- zinc-blende ZnS(110), with one H2S for each top Zn, a third of them split into SH and H, surface Zn atom (bonded to 4 S; 2.0 Å below the surface's top heavy atom; one of 6 alike): HSE06 ΔSCF on r2SCAN+rVV10 geometries (remark: its lab check passed, but had no case like this; the surface is metastable, as it has a lower form) ΔBE(Zn 2p3/2) vs. the substrate peak 0.06 eV
- Ge (#227), P replacing Ge at the coherent twin interface with (111) twin plane, q = 0, including its carrier, as in heavily doped material: HSE06 on r2SCAN geometries (VASP) (remark: not checked against measurements; the cell has little or no gap) ΔE$_{seg}$ (site adjacent to the fault plane, nearest position, negative = segregation favored) -0.031 eV, E$_{seg}$ at the most stable site near the fault, negative for binding -0.037 eV
- (0001) surface of β-Si$_{3}$N$_{4}$ with NH$_{2}$ and NH coverages of 6.0 and 6.0 nm⁻², N atom (in C6H18HfN3; bonded to 2 C and Hf; one of 2 alike) of the adsorbed product of the step N-Hf(NEtMe)3* + NH3 → N-Hf(NH2)(NEtMe)2* + HNEtMe (earlier: Hf(NEtMe)4 binds at N-H and loses NEtMe as HNEtMe), surface concentration Γ = 0.67 nm⁻²: HSE06 ΔSCF on r2SCAN+rVV10 geometries (remark: not checked against measurements; the product may have lower forms) E$_{B}$(N 1s) − E$_{B}$(N 1s of N bonded to 2 C and one Hf in gaseous TEMAH) -1.71 eV
- gas-phase dissociative electron attachment e⁻ + MoCl3(OMe) → MoCl3 + OCH3⁻: B2GP-PLYP-D3(BJ)//ωB97X-D3(BJ) (remark: not checked against measurements) thermodynamic threshold (T = 0 K) 1.94 eV
- dissociation of rearranged TiH$_{3}$Cl⁺ into TiH$_{2}$Cl and H⁺ in the gas phase: ωB97M-V//ωB97X-D3(BJ) (remark: not checked against measurements) reaction energy for dissociation at 0 K 7.94 eV
- α-cristobalite SiO2(101) with 4.9 single silanols per nm², reaction O-H* + SiMe3(NMe2) + NH3 → O-SiMe3* + HNMe2 + NH3 (first ligand exchange), 1.63 nm² cell: HSE06-D3(BJ)//r2SCAN+rVV10 (remark: not checked against measurements) binding energy of both co-adsorbed molecules before reaction, negative if bound -1.66 eV, energy of the separated products relative to the separated reactants -1.00 eV, E$_{rxn}$ at the most stable site found (separated products vs. separated reactants) -1.10 eV, reaction energy from separated reactants to adsorbed products, before desorption -2.30 eV, combined desorption energy of both gas-phase products 1.30 eV
- missing O atom near the interface of amorphous SiO$_{2}$ with amorphous InGaZnO$_{4}$, atomistic model 2, z = 1.8 Å into a-SiO$_{2}$ (z = 0 at interface 2), bonding neighbors: 1 In, 1 Si: HSE (remark: one site in one model) total spin magnetization in charge state +1 1 μB, d$_{min}$(Si-In) across the vacancy, q = +1 4.34 angstrom, peak single-atom spin from Hirshfeld population analysis, on Si, in the +1 charge state 0.63 μB
- Si(111):H with one H per top Si, etch step (*Si)SiF3 + HCl(g) → *SiH + SiClF3(g) (HCl breaking the last Si-Si back bond; once the site has reacted with 2 HF), cell area 1.15 nm²: HSE06-D3(BJ)//r2SCAN+rVV10 (remark: r2SCAN+rVV10 missed its lab check on barriers; a higher saddle may lie on the way; other bonds change too) E$_{a}$ from the adsorbed state 1.89 eV, ΔE$_{TS}$ (relative to the separated reactants) 1.67 eV, reverse barrier from the adsorbed products 2.27 eV
- SiF$_{2}$ adsorbed on Mo(110) with an O precoverage of 10.7 nm⁻², A = 1.12 nm²: rev-vdW-DF2 (remark: the layer rearranges into a higher form than its reference, and a lower one may exist; the layer has a lower arrangement that the search missed) d(F_ads–Mo_surf), shortest 2.42 angstrom, d(Si_ads–Mo_surf), shortest 2.48 angstrom, r$_{max}$(F–Si), adsorbate-internal bonds 1.67 angstrom
- hydroxylated bixbyite In$_{2}$O$_{3}$(111) surface with 3.4 bridging OH/nm², band of the antisymmetric C-H stretch of CH3 bonded to Si (6 modes per cell) at the reacting site after the step O-H* + SiMe3(NMe2) → O-SiMe3* + HNMe2, simulation cell of 1.8 nm²: r2SCAN+rVV10 (remark: such values missed their lab check in r2SCAN+rVV10; noisy force constants; the product may have lower forms) intensity-weighted mean harmonic frequency 3077 cm-1, anharmonic frequency (Morse estimate) 2948 cm-1, harmonic vibrational frequency upon H-to-D isotopic substitution 2275 cm-1
- gaseous Te(SiMe3)2⁻, doublet, anion of: bis(trimethylsilyl)tellurium: ωB97X-D3(BJ) (remark: the ion is at best metastable) charge on the Te atom from Hirshfeld population analysis (HPA) -0.43 e, least positive Hirshfeld charge on one trimethylsilyl ligand -0.34 e, most positive Hirshfeld charge on one trimethylsilyl ligand -0.23 e, Hirshfeld spin population on the Te atom 0.28, lowest Hirshfeld spin population on one trimethylsilyl ligand 0.07, highest Hirshfeld spin population on one trimethylsilyl ligand 0.65
- reaction Rh(acac)(CO)2* → Rh(CO)2* + acac* on Rh(111) precovered with 5.7 NH per nm², 1.57 nm² cell, acac: acetylacetonate: harmonic transition-state theory on optB88-vdW//rev-vdW-DF2 (remark: the same calculation in rev-vdW-DF2 missed its lab check on clean surfaces' barriers; DFT didn't follow the whole path; may be too fast, as any rise to the separated fragments isn't counted) lg(k$_{fwd}$/s⁻¹) at 200 °C -5.6, lg(k$_{fwd}$/s⁻¹) at 300 °C -2.3, lg(k$_{fwd}$/s⁻¹) at 400 °C 0.0, base-10 logarithm of the reaction probability per incident gas molecule at 300 °C, if not blocked by the layer -0.1
- InGaZnO$_{4}$ (amorphous, low density, 5.24 g/cm³), O atom (bonded to 1 In, 2 Ga and 1 Zn; to 1 In and 2 Ga without the defect; 3.89 Å from the defect) at interstitial H (charge +1; as a hydroxyl; nearest metals Ga at 2.3 Å, Zn at 2.6 Å, Zn at 2.8 Å, Ga at 3.3 Å and In at 3.5 Å): r²SCAN (remark: not checked against measurements; a learned potential made the glass; without the cell's charged background, about 0.2 eV higher per unit of positive charge; with the core hole its sign may differ) initial-state ΔBE(O 1s) vs. the O mean in the defect-free film -0.26 eV, initial-state O 1s core-level binding energy shift relative to the same atom in the defect-free structure 0.32 eV
- amorphous Ga-Zn-O with Ga:Zn = 1:5, Zn atom (bonded to 4 O; 3.36 Å from the defect) at interstitial H (charge -1; as a hydroxyl; nearest metals Zn at 2.3 Å, Zn at 2.4 Å, Ga at 2.5 Å, Zn at 2.5 Å and Zn at 2.6 Å): HSE06 on r2SCAN geometries (remark: such values missed their lab check; a learned potential made the glass; it may ionize in a larger cell; metals trap two of the electrons, and in HSE06 such forms are almost never as stable as charge +1; includes a lasting rearrangement of the glass) ⁶⁷Zn C_Q 30.8 MHz
- H atom transfer from adsorbed CH$_{3}$CCH$_{2}$ to the Al-terminated RuAl(100) surface, leaving CH$_{2}$CCH$_{2}$*: optB88-vdW//rev-vdW-DF2 (remark: not checked against measurements) reaction energy for separately adsorbed reactants and products 0.07 eV
- zinc-blende GeSi, Bi-on-Ge substitution (BiGe), ordered model, q = +1, n$_{def}$ = 1×10²⁰ cm⁻³, without phonon-carrier scattering: HSE06 (partly with r2SCAN force constants) + T-matrix and Boltzmann transport (remark: the same calculation in r2SCAN missed its lab check on dopants that give free carriers; the real, disordered material conducts heat much less well) κ$_{L}$ (300 K, defect mass perturbation only) 46.6 W/m-K, κ$_{lat}$ at 300 K with the defect modeled as a pure force-constant perturbation 107 W/m-K
- free pair of neutral barium and bismuth atoms, lowest-energy spin-unrestricted solution found: scalar-relativistic MP2 (remark: unlike r2SCAN's) net number of unpaired spins at a separation of 0.8 Å 3
- polar orthorhombic HfO$_{2}$ (space group 29) with cation-site Pr at 12.5% and compensating O vacancies on 3.12% of the O sublattice, fully relaxed, single Hf$_{28}$Pr$_{4}$O$_{62}$ SQS: r²SCAN (remark: not checked against measurements; the polar phase is strongly distorted) mean electronic dielectric constant 4.62
- the reaction Al(N(CH3)3)* → Al* + N(CH3)3* on Al-terminated Al3Ta(110): optB88-vdW//rev-vdW-DF2 (remark: this method puts whole depositions too far uphill) reaction energy for separately adsorbed reactants and products -0.47 eV
- gaseous RuO2: PBE0-D3(BJ) dipole moment of the molecule, μ 1.71 D, orbital energy of the HOMO -7.86 eV, theoretical HOMO/LUMO gap, ΔE$_{H}$-L 3.71 eV, ZPVE 13.2 kJ/mol, standard entropy S° at 298 K 265 J/(mol K), harmonic frequency of the strongest IR band 982 cm-1
- the gas-phase dissociative electron attachment e⁻ + HCO → CH⁻ + O: ωB97M-V//ωB97X-D3(BJ) (remark: not checked against measurements) thermodynamic threshold (T = 0 K) 7.05 eV
- coherent rutile TiO$_{2}$/HfO$_{2}$ multilayer with periodic (110) stacking, (m, n) = (2, 1) cation layers, stress σ = 0, SG P-1, ideal rutile basis, a ≤ b: r2SCAN+rVV10 (remark: this method missed its lab check; the rutile cell can't hold a distortion that may lower it; undoped rutile TiO2 comes out much too soft) soft-mode frequency ω$_{s}$ in the a direction 172 cm-1, frequency of the soft mode polarized along b 172 cm-1, c-axis soft-mode frequency 63 cm-1, soft-mode fraction of the ionic dielectric constant along a 0.47, Δε$_{soft}$/ε$_{ion}$ along b 0.57, ratio of the soft-mode dielectric strength to the ionic permittivity along c 0.19
- gas-phase reaction Fe(iPr-amd)2 + H2O → Fe(OH)(iPr-amd) + HiPr-amd, iPr-amd: N,N'-diisopropylacetamidinato: ωB97M(2)//PBE0-D3(BJ) (remark: not checked against measurements) ΔH$_{rxn}$ at 298 K 51.6 kJ/mol
- otherwise adsorbate-free Si(001) 2×1 surface with one C atom in the subsurface directly under the adsorption site, reaction Cl* + H* → HCl(g) (recombinative desorption) at neighbouring atoms of two dimers in one row (Si-Cl and Si-H), surface supercell of 2.36 nm²: rev-vdW-DF2//r2SCAN+rVV10 (remark: not checked against measurements; a bare dimer is flat rather than buckled in some state; a state with two lone dangling bonds may have a lower, spin-polarized form) reaction energy including product desorption 2.85 eV, E$_{rxn}$, adsorbed final state, no desorption 2.56 eV, energy of desorption of the gaseous product 0.29 eV